DFT results

- aluminum nitride (AlN) (P6₃mc), (101̄0) cleavage through a layer of interstitial Fe, wurtzite phase, Fe areal density 1.62 nm⁻² (1 per 4 in-plane primitive cells), neutral supercell, cleavage plane between atomic layers separated by 1.79 Å, mixed Al/N termination on each side, Fe in the uncleaved crystal: DFT (r2SCAN) Bader charge on Fe -0.22 e, nearest Fe–N separation 2.027 Å, atomic magnetic moment of iron 1.82 μB, length increase ΔL perpendicular to the sheet 0.10 Å
- molybdenum nitride (Mo₂N) (I4₁/amd), point defect Fe_Mo: DFT (r2SCAN) Bader charge on Fe 0.64 e, atomic magnetic moment of iron 2.97 μB, relaxation volume -1.5 Å³, nearest Fe–N separation 2.09 Å
- titanium carbide (TiC) (Fm3̄m), interstitial Fe (Feᵢ) diffusion: DFT (r2SCAN) QB(Fe, TS) from Bader charge analysis 0.37 e, Fe magnetic moment at the saddle point 0 μB, defect relaxation volume in the saddle-point configuration 16.6 Å³, d_min(Fe-C) at the TS 1.79 Å, d_min(Fe-Ti) at the TS 1.86 Å